Task: estimate the GGA-PBEsol result for the (11-20) surface of RbAuTe in P63/mmc (slab thickness = 7.0 Å).
Answer: electron affinity 2.88 eV

Q: What does MS0 give for Fe2Ir9Rh in P4/mmm?
A: The density of states within about 0.4 eV of the Fermi level is 0.986 states/eV per atom, the spin polarisation near the Fermi level is 16.25 % and the largest spin moment on one atom is 2.990 μB.

Task: estimate the r²SCAN result for Cd substituting for Pd in Hf2PdCu2 in P4/mbm (1 in 6).
Answer: density of states within about 0.4 eV of the Fermi level 0.712 states/eV per atom

Task: estimate the TM result for a neutral missing Al atom (next to 6 Al, 4 Pt and 4 Ru) in RuRhPt2Al4 in P4mm (32-atom supercell, elemental reference states) (remark: doubtful: it includes the strain energy of another functional's geometry).
Answer: formation energy 3.39 eV

Task: estimate the BEEF-vdW result for the (001) surface of IrPtGe2 in P21/m (18.6 Å film) (remark: doubtful: it includes the strain energy of another functional's geometry).
Answer: surface energy 1.41 J/m2

Q: What does SOGGA give for InAu2Bi in Pmmn?
A: The density of states within about 0.4 eV of the Fermi level is 0.379 states/eV per atom.

Task: estimate the GGA-PBEsol result for Hf4Zr4C4N in C2/m (remark: doubtful: the average over energy may be far from the value at the Fermi level itself, and can even change the other way).
Answer: density of states within about 0.4 eV of the Fermi level 0.365 states/eV per atom

Task: estimate the GGA-PBEsol result for PbF3 in Fm-3m.
Answer: Poisson's ratio (Hill average) 0.366

Q: What does HSE give for a (110) thin film of MgMnAu2 (≈9-Å-thick layer)?
A: The density of states within about 0.2 eV of the Fermi level is 0.355 states/eV per atom, the spin polarisation near the Fermi level is -11.01 % and the largest spin moment on one atom is 4.568 μB.

Task: estimate the BEEF-vdW result for MgNb2Rh3 in P4/mmm.
Answer: density of states within about 0.2 eV of the Fermi level 0.891 states/eV per atom

Task: estimate the LDA result for Sc4Co in I4/m.
Answer: lowest optical phonon at the zone centre (negative if imaginary) 81.72 cm⁻¹

Task: estimate the GGA-PBEsol result for C15 ZrCo2 in Fd-3m.
Answer: density of states within about 0.4 eV of the Fermi level 1.265 states/eV per atom